DFT results

surface-hydroxylated m-HfO$_{2}$(-111) (2.3 OH_t and 2.3 OH_br per nm²), surface Hf atom (bonded to 6 O, and to Cl of the adsorbate; 1.7 Å below the adsorbate-free surface's top heavy atom; one of 2 alike) beside the adsorbed product of the step O-H* + HfCl4 → O-HfCl3* + HCl, θ = 0.76 nm⁻² by PBEsol ΔSCF on r2SCAN+rVV10 geometries (remark: its lab check passed, but had no case like this; its calibration, in a metal, may not carry over; the product may have lower forms; less sure for a transition metal in a compound) -> Hf 4f7/2 XPS peak position on a binding-energy scale zeroed at the adsorbate-free surface's vacuum level and calibrated with one measured line 21.09 eV
OH-terminated α-cristobalite SiO$_{2}$(101) bearing 4.9 single Si–OH groups per square nanometer, Hf atom (in a molecule with no bond to the surface; bonded to 3 N and 5 C) of intact adsorbed HfCp(NMe2)3, θ = 0.61 nm⁻² by HSE06 ΔSCF on r2SCAN+rVV10 geometries (remark: its lab check passed, but had no case like this; its calibration, in a metal, may not carry over; less sure for a transition metal in a compound) -> Hf 4f7/2 XPS peak position on a binding-energy scale zeroed at the adsorbate-free surface's vacuum level and calibrated with one measured line 21.14 eV